With MACE-MPA-0 (machine-learned potential), we obtain for W2CoPt2Ni (space group P4mm) (fixed Fe2CoPt2Ni cell) a B_0 of 396 GPa.

Calculations on sodium aluminum hexafluoride (Na3AlF6) (space group I4/mmm) with LDA (remark: doubtful) yield a harmonic average of the effective mass of holes over crystal directions of 5.451 m_0.